compound	space group	case	functional	remark	result
hydroxylated (0001) surface of hexagonal La2O3 with 10.0 OH groups per nm²	-	Cl atom (in ClF, which has no bond to the surface; bonded to F; accepting an H bond from O) of reacted ClF3 (split into ClF2 (on La) and F (on La)), adsorption density 0.83 nm⁻²	r²SCAN ΔSCF on r²SCAN+rVV10 geometries	not checked against measurements; one of several forms of this termination; the surface is metastable, as it has a lower form; other products may be lower	Cl 2p3/2 initial-state shift vs. Cl bound to 3 F in ClF3(g) -6.27 eV
hydroxylated (0001) slab of wurtzite ZnO (bridging OH: 5.6 nm⁻²)	-	surface Zn atom (bonded to 4 O; 1.3 Å below the adsorbate-free surface's top heavy atom; Zn-O 1.97 to 2.08 Å; one of 2 alike) beside reacted SiH4 (split into SiH3 (on O) and H (on Zn)), adsorption density 0.92 nm⁻²	PBEsol ΔSCF on r²SCAN+rVV10 geometries	its lab check passed, but had no case like this; the slab has an unscreened polarization field; the slab's own field lowers the top's lines by roughly 0.2 eV against the substrate's; other products may be lower	Zn 2p3/2 CLS relative to the substrate component 0.54 eV
Co(CH2CHCH2)(CO)3* ⟶ Co(CH2CHCH)(CO)3* + H* on a 8.1 nm⁻² H-precovered, Si-terminated CoSi2(111) surface	-	1.49 nm² surface supercell	harmonic transition-state theory on r²SCAN+rVV10//rev-vdW-DF2	the same calculation in rev-vdW-DF2 missed its lab check on clean surfaces' barriers; the layer has a lower arrangement that the search missed; the barrier may be far too high, as the path may not begin at the reactant's lowest pose; may be too fast, as any rise to the separated fragments isn't counted	lg(k_fwd/s⁻¹) at 200 °C 7.0; lg(k_fwd/s⁻¹) at 300 °C 8.2; lg(k_fwd/s⁻¹) at 400 °C 9.1
second intermediate in the aqueous cleavage of the Si-O bond of Si(OH)3-OB(OH)2 (a cluster model of borosilicate glass) by HF with H3PO4	-	3 further explicit waters, etchant at 1 mol/L, its parts already together, associative path; at this point: adduct	ωB97M-V/SMD//B3LYP-D4	-	WBI(Si–O_leaving) 0.47; partial charge on the central Si from IAO population analysis 1.93 e; IAO charge on the leaving O -0.83 e; Wiberg bond order of the new Si–F bond 0.50
(-111) facet of monoclinic HfO2 hydroxylated to 2.3 terminal and 2.3 bridging OH sites per nm²	-	band of the bend of CH bonded to two C and Ru (the 5th highest in wavenumber of 6 such; 2 modes per cell) at the reacting site after the step O-H* + RuCp2 → O-Ru(C5H5)* + CpH, 1.3 nm² supercell	r²SCAN+rVV10	not checked against measurements; the product may have lower forms	IIR per cell (E ⊥ surface) 2.3 km/mol
alpha-Al2O3	R-3c, No. 167	carbon–vacancy defect pair (C_O–V_O), overall spin moment 1 μB when the defect charge is -1, 0 μB when it is -2, metastable arrangement when it is -1	HISS	such barriers missed their lab check, and real ones can be far lower	ΔEb for electron capture, q = -1 (classical, from potential energy curves along the configuration coordinate) 0.96 eV; Marcus-theory energy barrier to electron capture, initial charge -1 1.01 eV
β-Ga2O3	C2/m, No. 12	hafnium–zinc defect pair (Hf_Ga–Zn_Ga), charge +1, spin 1/2, on the Ga site with 4 O at a mean 1.84 Å and the Ga site with 6 O at a mean 2.00 Å, about C1 symmetry, nucleus: Zn with 4 O at 1.90 to 1.98 Å, part of the defect, 1.98 Å from the atom with the most spin	DD-PBE0 on HSE06 geometries	-	CQ(⁶⁷Zn) 21.5 MHz; net unpaired spin inside the atomic Voronoi polyhedron 0.003 electrons
amorphous HfO2 film on a monolayer of WSe2	-	O atom (bonded to 1 H at 0.96 Å and 2 Hf at 2.13 to 2.14 Å; 3.3 Å from the defect's centre; 1.5 Å into the amorphous HfO2 from the interface) at interstitial H (charge +1; 1.7 Å into the amorphous HfO2 from the interface) in a stack	PBEsol ΔSCF on HSE06+D3(BJ) geometries	atoms' shifts narrowly missed their lab check; one small model of the interface; includes a wider rearrangement of the stack	O 1s XPS peak shift toward higher binding energy from the average position inside the amorphous HfO2 before the defect is introduced 1.66 eV; O 1s ΔBE (initial-state part, ref. mean BE inside a-HfO2 without the defect) 1.01 eV; total minus initial-state O 1s BE shift, both measured from the mean line inside the amorphous HfO2 with the defect absent 0.65 eV
hydrolysis of the Si–F bond in Si(SiH3)3–F (a cluster model of halogen-etched silicon) in aqueous solution	-	cluster-continuum, 1 added explicit waters, pure H2O, direct pathway without adduct intermediate	r²SCAN-D4/SMD//B3LYP-D4	this method missed its lab check; the change with temperature is unreliable	log10 k (Eyring, per bond, k in s⁻¹, 80 °C, pure water) -1.5; log10 k (Eyring, per bond, k in s⁻¹, 160 °C, pure water) -0.3
diamond (C)	-	substitutional osmium, charge +1, spin 1/2, about D2d symmetry, nucleus: C with 4 C at 1.52 to 1.56 Å, 2.58 Å from the atom with the most spin, mean of 4 alike	HSE06	-	carbon-13 contact hyperfine coupling 36.7 MHz; dipolar ¹³C hyperfine coupling constant T (A∥ = a_iso + 2T) 4.14 MHz; net unpaired spin inside the atomic Voronoi polyhedron 0.031 electrons; atomic s spin population ρs (PAW sphere) 0.005 electrons; integrated p spin density inside the atomic PAW sphere 0.020 electrons
α-cristobalite SiO2(101) surface with 4.9 single silanol groups per nm²	-	band of the Si-O stretch of O bonded to Hf and Si (mixed with the Si-O stretch of OH bonded to Si; one mode per cell) at the reacting site after the step O-Hf(OMe)3* → O-HfH(OMe)2* + H2C=O (earlier: Hf(OMe)4 monomer binds at O-H and loses OMe as MeOH), 1.6 nm² supercell	r²SCAN+rVV10	the product may have lower forms	bond length averaged over the stretching bonds 1.612 angstrom; Cartesian force constant of the bonded pair projected onto the bond axis 26.1 eV/Å²; proportion of the band due to the named motion 46 %
anatase TiO2 supercell of 16 formula units with 1 Ti replaced by Dy and 1 H added interstitially	-	relaxed to zero stress, lowest-energy configuration sampled, SG P1, axes as in ideal anatase, a ≤ b	LDA	not checked against measurements; functionals disagree on whether it's polar; includes local shifts around the defects	mean Ti polar displacement ⟨ua⟩ 0.004 angstrom; avg. Ti polar shift ∥ b 0.002 angstrom; c component of the average Ti polar displacement 0.004 angstrom
bare Cu(111)	-	C atom (in CH3N; bonded to 3 H and N) of the adsorbed product of the step NMe2* → NMe* + CH3* (earlier: NMe2 is adsorbed alone), coverage 1.14 per nm²	r²SCAN ΔSCF on r²SCAN+rVV10 geometries	its lab check passed, but had no case like this; the product may have lower forms	C 1s binding energy (referenced to the Fermi level, calibrated to one measured line) 284.93 eV
bixbyite In2O3	-	vanadium interstitial defect, in the lowest-energy configuration along its migration path	DD-r²SCAN	not checked against measurements	relaxation volume for q = +3, EF at the VBM 10.7 Å^3; defect relaxation volume in charge state +3 at EF = E_CBM 27.8 Å^3
near-interface P–H complex (P on the Si site) in Si3N4/Si(001)	-	1.2 Å from interface 1 on the Si side	HSE06	one site in one model; shallow levels aren't counted	q(EF = E_VBM), Si 2 e; q(EF = EC), Si 0.00 e
the reaction N2H4* → 2 NH2* on Ir(111) precovered with 1.9 (EtCp) per nm²	-	1.61 nm² cell	rev-vdW-DF2	this method missed its lab check on clean surfaces' barriers; any barrier to entering the layer is left out	ETS relative to the gas-phase reactant -0.93 eV